First-principles data

r²SCAN+SOC predicts that Cu2HfTe3 (space group C2/m, #12) (remark: The undoped crystal's own electrons and holes change the coefficient by 10 μV/K or more up to 10¹⁹ per cm³ at 300 K, up to 10¹⁹ at 600 K and up to 10²⁰ at 900 K, and the second set's often at heavier doping and lower temperature too. Those values, of which some even have their sign reversed, hang on the gap, and on giving electrons and holes the same relaxation time. r2SCAN usually makes a gap too narrow. HSE06 gives these bands a gap of 0.41 eV) has a undoped Seebeck coefficient (best conducting, 600 K) of -4 μV/K and a undoped Seebeck coefficient (second, 900 K) of 8 μV/K.
HSE06+SOC gives Cu3VTe3S (space group R3m, #160) a undoped Seebeck coefficient (600 K) of 482 μV/K and a undoped Seebeck coefficient (900 K) of 352 μV/K.
HSE06+SOC predicts that In4Se3S (space group P63mc) has a undoped Seebeck coefficient (a, 600 K) of -900 μV/K and a undoped Seebeck coefficient (a, 900 K) of -607 μV/K.
r²SCAN+SOC predicts that LaAsTe (space group Pnma) (remark: The undoped crystal's own electrons and holes change the coefficient by 10 μV/K or more up to 10¹⁸ per cm³ at 300 K, up to 10¹⁹ at 600 K and up to 10²⁰ at 900 K, and the second set's often at heavier doping and lower temperature too. Those values hang on the gap, and on giving electrons and holes the same relaxation time. r2SCAN usually makes a gap too narrow. HSE06 gives these bands a gap of 0.39 eV) has a undoped Seebeck coefficient (a, 300 K) of 32 μV/K.